monoclinic In2HgSe2Te2 (space group C2)
functional: DFT-PBEsol
bulk modulus B_0: 28 GPa

In3AlPAs3 (space group Pmm2), at 2 GPa
functional: PET-OMat-S (machine-learned potential)
V/N: 26 Å^3/atom

orthorhombic Al10ReMn (space group Imm2)
functional: DFT-r2SCAN
average nearest-neighbor distance around Re (CN = 12): 2.727 Å

monoclinic SnPb2MgTe2S2 (space group P2/m)
functional: optB86b-vdW
remark: doubtful: it includes the strain energy of another functional's geometry
energy relative to the composition-weighted average of MgPb2SnTe4 and MgPb2SnS4 in their P2/m forms: 87.41 meV per atom

ScHfZnGa (space group P4mm)
functional: WC
D(E) averaged from about 0.2 eV below to about 0.2 eV above E_F: 0.374 states/eV per atom
mean Fermi velocity ⟨v_F⟩: 2.774 10⁵ m/s

tetragonal PbSrSSe (space group P4/mmm)
functional: r2SCAN0
V/N: 28 Å^3/atom

hexagonal RhSc3Y3Si2 (space group P-62m)
functional: DFT (LDA)
D(E) averaged from about 0.2 eV below to about 0.2 eV above E_F: 1.142 states/eV per atom

orthorhombic AlSrBaGe (space group Amm2)
functional: r2SCAN+D3(BJ)-ATM+SOC
D(E) averaged from about 0.2 eV below to about 0.2 eV above E_F: 0.499 states/eV per atom
mean Fermi velocity ⟨v_F⟩: 2.856 10⁵ m/s

tetragonal Hf4Te3Se (space group I4mm)
functional: HSE06+D3(BJ)
remark: doubtful: it relaxed to a cell whose proportions differ from the given one's by over 8%
D(E) averaged from about 0.4 eV below to about 0.4 eV above E_F: 0.267 states/eV per atom
energy relative to the composition-weighted average of HfTe and HfSe in their P4/nmm forms: 11.26 meV per atom

defect stannite zinc gallium sulfide
functional: PET-OMat-S+D3(BJ) (machine-learned potential)
V/N: 20 Å^3/atom

Ba2LuPO6 (space group Fm-3m), -0.8% biaxial strain in the (001) plane
functional: PET-MAD-S 1.6 (machine-learned potential)
remark: without LO-TO splitting
ω_max(Γ): 770 cm^-1

tetragonal NiNb (space group P4/nmm)
functional: DFT-HSE06
bulk modulus B_0: 210 GPa

trigonal La3P2S (space group P-3m1)
functional: MACE-MPA-0 (machine-learned potential)
V/N: 27 Å^3/atom

Cu3Au-type CdPt3, -0.8% isotropic strain within the (001) plane
functional: DFT-r2SCAN
density: 18.14 g cm⁻³
mean nearest-neighbour (NN) spacing: 2.808 Å
min. Pt–1NN distance: 2.808 Å
distance from Pt to its farthest first-shell neighbor: 2.836 Å
relative change in the (001) interplanar spacing: 1.137 %

rhombohedral GaNiMgSr (space group R3m)
functional: HSE12
V/N: 23 Å^3/atom

orthorhombic AlWO4 (space group Cmmm), +1.2% isotropic strain within the (010) plane
functional: DFT-PBEsol
remark: without LO-TO splitting
ω_max(Γ): 840 cm^-1

trigonal HgLiCsF6 (space group P3m1)
functional: PET-MAD-S 1.6 (machine-learned potential)
lowest zone-center optical phonon frequency (negative if imaginary): -40.77 cm^-1

rhombohedral ScAsO3 (space group R3m)
functional: DFT (LDA)
lowest zone-center optical phonon frequency (negative if imaginary): 163.5 cm^-1
average high-frequency dielectric constant: 4.150
direction-averaged n(0): 2.037
birefringence Δn (n_e − n_o): -0.139

monoclinic Ag2CuC3N3S3 (space group Cm)
functional: DFT-PBEsol
static ε_r: 6

RbCsCaH4 (space group I4mm)
functional: BLYP
remark: without LO-TO splitting
ω_max(Γ): 964 cm^-1

monoclinic Ca3LiTlO4 (space group Cm)
functional: DFT (LDA)
computed band gap E_g: 2.2 eV

cubic AlScYIn (space group F-43m)
functional: DFT-PBEsol
formation energy from the elements: -0.4 eV atom⁻¹

rhombohedral MgGaIrCa (space group R3m)
functional: PET-OMAD-S (machine-learned potential)
elastic constant C44: 13.45 GPa
Poisson's ratio (Hill): 0.335
polycrystalline longitudinal sound velocity: 3.329 km/s
S-wave velocity of the polycrystalline material: 1.659 km/s
Θ_D (elastic): 198.1 K

monoclinic InLaSeS (space group Pm), in the unit cell of LaAlSeS
functional: DFT-HSE06
computed band gap E_g: 0.4 eV

orthorhombic LaSrSi2 (space group Cmcm)
functional: PET-OMAD-S (machine-learned potential)
V/N: 26 Å^3/atom

MgLi2SiTe4 (space group I-42m), -2% uniaxial strain along [100]
functional: DFT-r2SCAN
lowest zone-center optical phonon frequency (negative if imaginary): 50.23 cm^-1
average high-frequency dielectric constant: 5.614
direction-averaged n(0): 2.369

orthorhombic Pd3O4 (space group Cmmm)
functional: RPA@r2SCAN
formation energy from the elements: -0.2 eV atom⁻¹

tetragonal VO (vanadium(II) oxide) (space group P4/nmm)
functional: HSEsol
lowest zone-center optical phonon frequency (negative if imaginary): 56.52 cm^-1

rhombohedral RhLiSe2 (space group R-3m)
functional: DFT-PBEsol
remark: doubtful
electron band mass: 0.31 m_0

tetragonal Ga3RhLa (space group I4mm), in the unit cell of LaRhSi3
functional: DFT-PBEsol
D(E) averaged from about 0.2 eV below to about 0.2 eV above E_F: 0.553 states/eV per atom

HgZnSe2 (space group Pna21)
functional: vdW-DF3-opt1
computed band gap E_g: 0.0 eV

HfGeSe (space group P4/nmm)
functional: PET-OMAD-S (machine-learned potential)
elastic constant C44: 71.30 GPa
Poisson's ratio (Hill): 0.250
polycrystalline longitudinal sound velocity: 4.526 km/s
S-wave velocity of the polycrystalline material: 2.615 km/s
Θ_D (elastic): 327.8 K